DFT results

Compound, Case, Theory, Remark, Result
gaseous MoI5, name: molybdenum pentaiodide, CCSD(T)//ωB97X-D3(BJ), "not checked against measurements; probably a little low, as the bonds to iodine come out too short", vertical electron affinity 3.33 eV; anion vertical detachment energy 3.88 eV
gaseous CoCl(OH), name: chloro(hydroxo)cobalt, CCSD(T)//ωB97X-D3(BJ), not checked against measurements; spin-contaminated, vertical electron affinity 1.71 eV; adiabatic electron affinity 1.86 eV; anion vertical detachment energy 2.12 eV
gaseous W(CO)5(NH3), name: amminepentacarbonyltungsten, ωB97M-V//ωB97X-D3(BJ), not checked against measurements, vertical electron affinity 0.52 eV; adiabatic electron affinity 0.69 eV; anion vertical detachment energy 0.79 eV
gaseous WS, name: tungsten monosulfide, r2SCAN-D4//ωB97X-D3(BJ), not checked against measurements; a ground state's spin is unsure, vertical electron affinity 1.59 eV; adiabatic electron affinity 1.72 eV; anion vertical detachment energy 1.80 eV
gaseous MoCp(CO)3, name: tricarbonyl(cyclopentadienyl)molybdenum, ωB97M-V//ωB97X-D3(BJ), not checked against measurements, vertical electron affinity 1.99 eV; anion vertical detachment energy 2.69 eV
gaseous FeCl2(CO), name: carbonyldichloroiron, B2GP-PLYP-D3(BJ)//ωB97X-D3(BJ), not checked against measurements; spin-contaminated; an electronic state is unsure, vertical electron affinity 1.01 eV
gaseous MoOClI, name: chloroiodooxomolybdenum, PBE0-D3(BJ)//ωB97X-D3(BJ), "not checked against measurements; probably a little low, as the bonds to iodine come out too short", vertical electron affinity 1.98 eV; anion vertical detachment energy 2.13 eV
gaseous InI3, name: indium triiodide, ωB97M-V//ωB97X-D3(BJ), "not checked against measurements; probably a little low, as the bonds to iodine come out too short", vertical electron affinity 1.19 eV; anion vertical detachment energy 3.15 eV